{"compound": "Ba2GaNbO6", "space_group": "#225", "method": "HSE", "formation energy [eV/atom]": -2.81}
{"compound": "SrCaMg4In2O2", "space_group": "P4/mmm", "system": "2 + 2 superlattice", "method": "r²SCAN", "density [g/cm³]": 4.130, "mean distance to the nearest neighbour [Å]": 2.464, "lattice constant a [Å]": 4.476, "lattice constant c [Å]": 19.52, "mean distance from Ca to its 2 nearest neighbours [Å]": 2.357, "mean distance from Sr to its 2 nearest neighbours [Å]": 2.525}
{"compound": "V2CSn MAX phase", "method": "RPA@r²SCAN", "formation energy [eV/atom]": -0.40}
{"compound": "W2Ag2CuAl3", "space_group": "P4mm", "method": "PET-MAD-S 1.6 (machine-learned potential)", "bulk modulus [GPa]": 163}
{"compound": "IrGe", "space_group": "#194", "method": "SOGGA", "density of states within about 0.4 eV of the Fermi level [states/eV per atom]": 0.361}
{"compound": "WPt2Co", "space_group": "#63", "method": "GGA-PBEsol", "density of states within about 0.4 eV of the Fermi level [states/eV per atom]": 0.893, "spin polarisation near the Fermi level [%]": -15.07, "largest spin moment on one atom [μB]": 0.418}
{"compound": "TaNbCo", "space_group": "P4/nbm", "system": "2 + 2 superlattice", "method": "PET-OMat-S (machine-learned potential)", "shear modulus (Hill average) [GPa]": 62.20, "Young's modulus (Hill average) [GPa]": 169.4, "Poisson's ratio (Hill average)": 0.362, "longitudinal speed of sound in a polycrystal [km/s]": 4.937, "transverse speed of sound in a polycrystal [km/s]": 2.297, "elastic Debye temperature [K]": 308.0}
{"compound": "SrLiP", "space_group": "#187", "method": "HSE12", "shear modulus (Hill average) [GPa]": 32.83, "Young's modulus (Hill average) [GPa]": 79.65, "elastic constant C11 [GPa]": 108.0, "elastic constant C12 [GPa]": 27.16, "elastic constant C13 [GPa]": 10.15, "elastic constant C33 [GPa]": 106.6}